The initial uptake of MoO2Cl2 after the inhibitor butanethiol (100 Pa; a full layer wherever it stays) on Si(100)-(2×1), with one OH and one H on each dimer, and every OH on the same side of the row versus amorphous HfO2 with 6.7 OH per nm² (precursor at 10 Pa) was studied in transition-state theory on rev-vdW-DF2//r2SCAN+rVV10 (no better than guessing on published processes) (remark: this method missed its lab check on sticking probabilities; first steps on ideal surfaces, not a film's selectivity; one patch of a glass that a learned potential made; the limits are for a further step that takes 1 s or no time; this approach missed its lab check on selectivity), where its lower limit of log10 of the uptake rate on hydroxylated Si over that on HfO2 (250 °C) equals -2.6 and its upper limit of log10 of the uptake rate on hydroxylated Si over that on HfO2 (250 °C) equals 1.2.